[DFT (PBEsol)] monoclinic ordered Hf₀.₅Zr₀.₅NbO₄ (Pm): volume = 10.9 Å³/atom